germanium-I, Sr$_{\mathrm{Ge}}$ center / HSE06 (remark: an unsure finite-size correction; not converged with the cell's size; a charge may not be stable; unreliable, as a larger cell changes the relaxation energy greatly; this method missed its lab check on levels) / mean energy of the phonons coupled to electron capture by a center of charge -1: 15 meV
diamond cubic elemental silicon, Re$_{\mathrm{Si}}$ center / HSE06 (remark: unreliable, as a larger cell changes the relaxation energy greatly) / mean energy of the phonons coupled to electron capture by a center of charge 0: 43 meV
ZB gallium(III) arsenide, K$_{\mathrm{Ga}}$ center / HSE06 (remark: a charge may not be stable; unreliable, as a larger cell changes the relaxation energy greatly) / mean phonon energy of the q → q + 1 hole-capture transition with q = -2: 15 meV
wurtzite CdSe [P63mc], Ti on Cd's site / DD-RSH-CAM (remark: unreliable, as a larger cell changes the relaxation energy greatly; this method missed its lab check on levels) / mean phonon energy of the q → q + 1 hole-capture transition with q = 0: 23 meV
zinc-blende Ge$_{0.5}$Si$_{0.5}$ [F-43m, cubic], Mn$_{\mathrm{Ge}}$ center / HSE06 (remark: unreliable, as a larger cell changes the relaxation energy greatly; this method missed its lab check on levels) / mean energy of the phonons coupled to electron capture by a center of charge 0: 33 meV
zinc-blende indium(III) phosphide [F-43m, cubic], Au$_{\mathrm{In}}$ center / r2SCAN+rVV10 with HSE06 band edges (remark: unreliable, as a larger cell changes the relaxation energy greatly) / mean energy of the phonons coupled to electron capture by a center of charge 0: 24 meV
romarchite (stannous oxide), Ta$_{\mathrm{i}}$ center / DD-RSH-CAM (remark: an unsure finite-size correction; a lower state may be missing; a charge may not be stable; unreliable, as a larger cell changes the relaxation energy greatly; this method missed its lab check on levels) / mean phonon energy of the q → q + 1 hole-capture transition with q = +1: 44 meV
cubic aluminium antimonide, W$_{\mathrm{Al}}$ center / DD-RSH-CAM (remark: unreliable, as a larger cell changes the relaxation energy greatly) / mean energy of the phonons coupled to electron capture by a center of charge +1: 23 meV
2H-tungsten(IV) selenide, Be$_{\mathrm{W}}$ center / r2SCAN+rVV10 with HSE06 band edges (remark: a lower state may be missing; unreliable, as a larger cell changes the relaxation energy greatly) / mean phonon energy of the q → q + 1 hole-capture transition with q = -2: 10 meV